DFT results

crystal  system  theory  remark  Bader charge of the attacked Zr [e]  Bader charge of the leaving O [e]  Bader charge of the molecule's S [e]  Bader charge of the transferred H [e]
amorphous ZrO2  reaction Zr-O + H2S → Zr-SH + H-O of one molecule with one Zr-O bond, at one 2.13 Å bond picked as typical, with the attacked Zr bonded to 7 O, and the leaving O to 3 Zr at angles of 123° and 127° to the bond, in the product  r2SCAN+rVV10  a learned potential made the glass; other bonds change too; the molecule splits at another bond first; the attacked bond doesn't fully break  2.61  -1.38  -0.72  0.63